Crystal & Symmetry & System & Functional & Remark & Result \\
\hline
gallium(III) nitride & - & missing Ga atom next to a B-for-Ga substitution (v$_{\mathrm{Ga}}$–B$_{\mathrm{Ga}}$), charge 0, C1 symmetry, local vibrational mode: the 4th highest of 6, in a phonon gap & r²SCAN & its lab check passed, but had no case like this; the ground state's spin is unsure & isotope shift of the harmonic wavenumber (¹⁰B in place of ¹¹B at the defect's B) 4.5 cm-1 \\
4H-carborundum & P6$_3$mc, No. 186 & vanadium-for-Si substitution next to a P-for-Si substitution, 4H polytype, charge 0, C1 symmetry, local vibrational mode: the only one, mostly of atoms other than the defect's P, in a phonon gap & r²SCAN & its lab check passed, but had no case like this & isotope shift of the harmonic wavenumber (¹³C in place of ¹²C at a C 1.76 Å from the defect's P) -18.0 cm-1 \\